Simulation summary

[optB88-vdW] Ir4Rh(110) surface in I4/m, 8.5-Å-thick slab: work function = 5.29 eV
[r²SCAN] Ta2WB2, (100) film, about 12 Å thick (on the ordered crystal's own axes), with Nb for the outermost Ta: work function = 4.03 eV
[r²SCAN] Sr2GaSbP(010) surface in P21/m, 6.6-Å-thick slab: work function = 3.61 eV
[PBEsol] Sc5PSe4(100) surface in I4/m, 8.5-Å-thick slab: work function = 3.07 eV